DFT results

* orthorhombic LaMn2Ni3 (space group No. 65): r2SCAN volume 15.7 Å³/atom
* orthorhombic Zn2FeScO5 (space group No. 62): r2SCAN+U volume 11.6 Å³/atom
* orthorhombic BiZn2Mn2GaTe4 (space group No. 31): r2SCAN+rVV10 volume 29.9 Å³/atom
* cubic LiMnPtSn (space group No. 216): r2SCAN volume 15.9 Å³/atom
* orthorhombic SnMoN2 (space group No. 31): r2SCAN+rVV10 volume 13.8 Å³/atom
* rhombohedral Mo6AgC (space group No. 148): r2SCAN volume 14.7 Å³/atom
* hexagonal WOs9 (space group No. 194): r2SCAN volume 14.2 Å³/atom
* monoclinic Mg2Sc2Te5 (space group No. 12): r2SCAN+rVV10 volume 29.7 Å³/atom
* cubic TiMn7Ni8As8 (space group No. 216): r2SCAN volume 14.8 Å³/atom
* monoclinic TiGe5 (space group No. 11): r2SCAN volume 19.4 Å³/atom
* triclinic Cu3Si2Bi3 (space group No. 1): r2SCAN+rVV10 volume 21.7 Å³/atom
* orthorhombic FeGa2Al (space group No. 31): r2SCAN volume 15.4 Å³/atom